First-principles data

According to GGA-PBEsol, a sheet of AlFeP2S6 (remark: doubtful: the cell and its end members may not have kept one structure) has an energy of mixing from FePS3 and AlPS3 as such sheets of -52.90 meV/atom.